First-principles data

r2SCAN, against HSE06's band edges predicts that interstitial Be in yttrium gallium garnet (YGG) has a defect's deepest level, from the nearer band edge of 0.56 eV.
r2SCAN+rVV10, against HSE06's band edges predicts that Na on Hg's site in MgHg2S3 [Imm2] has a defect's deepest level, from the nearer band edge of 0.18 eV, a defect's donor level, below the conduction-band bottom of 1.35 eV and a dopant acceptor level above the valence-band top of 0.18 eV.
r2SCAN+rVV10, against HSE06's band edges gives substitutional Li on the Ga site in tetragonal AgMg2GaTe4 (silver magnesium gallium telluride) [I-42m, No. 121] a defect's deepest level, from the nearer band edge of 0.95 eV.
r2SCAN, against HSE06's band edges predicts that substitutional In on the vanadium site in orthorhombic Bi24V2O41 (bismuth vanadium oxide) [P222, No. 16] has a defect's deepest level, from the nearer band edge of 0.49 eV, a peak of the defect's emission of 1.68 eV and a defect's classical barrier to capture of 1.13 eV.
r2SCAN, against HSE06's band edges predicts that interstitial Al in monoclinic Sn3GeO5 [P21, No. 4] has a defect's deepest level, from the nearer band edge of 1.04 eV.
r2SCAN, against HSE06's band edges predicts that the Mg self-interstitial in hexagonal Mg2Ti3O8 (magnesium titanium oxide) [P63mc, No. 186] has a defect's deepest level, from the nearer band edge of 0.61 eV.
r2SCAN+rVV10, against HSE06's band edges gives substitutional P on the Se site in tetragonal MgCd2ZnSe4 (magnesium cadmium zinc selenide) [I-4, No. 82] a defect's deepest level, from the nearer band edge of 0.91 eV and a height of P's acceptor level above the valence-band top of 0.91 eV.
r2SCAN+rVV10, against HSE06's band edges gives interstitial Cd in beta-indium(II) selenide a defect's deepest level, from the nearer band edge of 0.31 eV.
r2SCAN, against HSE06's band edges gives interstitial Ni in orthorhombic In2SnO5 (indium tin oxide) [Pnma, No. 62] a defect's deepest level, from the nearer band edge of 1.07 eV.
r2SCAN, against HSE06's band edges gives interstitial Be in LuTa3O9 [P21/m] a defect's deepest level, from the nearer band edge of 0.30 eV.
r2SCAN, against HSE06's band edges gives interstitial Mg in triclinic TbCuW2O8 (terbium copper tungsten oxide) [P-1, No. 2] (remark: 4f levels left out) a defect's deepest level, from the nearer band edge of 1.02 eV.
r2SCAN+rVV10, against HSE06's band edges predicts that substitutional C on the N site in orthorhombic zinc germanium dinitride [Pna21, No. 33] has a defect's deepest level, from the nearer band edge of 1.50 eV and a dopant acceptor level above the valence-band top of 1.50 eV.
a hydrogen-like model (on r2SCAN's band mass) predicts that interstitial Mg in triclinic tungstia [P-1, No. 2] (remark: a hydrogen-like estimate) has a defect's deepest level, from the nearer band edge of 0.04 eV.
r2SCAN, against HSE06's band edges gives substitutional Ge on the Mo site in orthorhombic Cu2MoO4 (copper molybdenum oxide) [Fddd, No. 70] a defect's deepest level, from the nearer band edge of 1.09 eV.
r2SCAN, against HSE06's band edges predicts that substitutional N on the O site in monoclinic silver metaborate (AgBO2) [Cc, No. 9] has a defect's deepest level, from the nearer band edge of 1.30 eV, a defect's acceptor level, above the valence-band top of 1.47 eV, a defect's classical barrier to capture of 0.33 eV and a peak energy of the acceptor's emission of 0.81 eV.
a hydrogen-like model (on r2SCAN+rVV10's band mass) gives substitutional N on the Se site in rhombohedral Sb2Se2S [R-3m, No. 166] (remark: a hydrogen-like estimate) a defect's deepest level, from the nearer band edge of 0.00 eV and a N's acceptor level above the valence-band top of 0.00 eV.
r2SCAN, against HSE06's band edges gives interstitial Al in monoclinic Cu2Nb8O21 (copper niobium oxide) [C2/m, No. 12] a defect's deepest level, from the nearer band edge of 0.50 eV.
r2SCAN, against HSE06's band edges predicts that substitutional Li on the Be site in tetragonal CuBe2GaS4 (copper beryllium gallium sulfide) [I-42m, No. 121] has a defect's deepest level, from the nearer band edge of 0.47 eV and a dopant acceptor level above the valence-band top of 0.47 eV.
r2SCAN, against HSE06's band edges gives substitutional Ge on the As site in xenotime-type dysprosium orthoarsenate (remark: 4f levels left out) a defect's deepest level, from the nearer band edge of 1.74 eV and a dopant acceptor level above the valence-band top of 1.74 eV.
r2SCAN, against HSE06's band edges predicts that interstitial Al in Mg2SnGeN4 [Pmn21] has a defect's deepest level, from the nearer band edge of 0.80 eV.
a hydrogen-like model (on r2SCAN's band mass) predicts that substitutional B on the Si site in triclinic Ge3Si13 [P1, No. 1] (remark: a hydrogen-like estimate) has a defect's deepest level, from the nearer band edge of 0.03 eV and a B's acceptor level above the valence-band top of 0.03 eV.
r2SCAN+rVV10, against HSE06's band edges gives substitutional Nb on the Ag site in tetragonal Ag2HgSiTe4 [I-42m, No. 121] a defect's deepest level, from the nearer band edge of 0.05 eV.
r2SCAN+rVV10, against HSE06's band edges predicts that interstitial H in monoclinic Sn2Te5 (tin telluride) [C2/m, No. 12] has a defect's deepest level, from the nearer band edge of 0.17 eV, a defect's donor level, below the conduction-band bottom of 0.17 eV, a defect's acceptor level, above the valence-band top of 0.22 eV and a formation energy of interstitial H⁺ at the valence-band top of 1.36 eV.
r2SCAN+rVV10, against HSE06's band edges gives interstitial H in 2H-LiNbS2 a defect's deepest level, from the nearer band edge of 0.23 eV, a defect's donor level, below the conduction-band bottom of 0.23 eV and a formation energy of interstitial H⁺ at the valence-band top of 1.11 eV.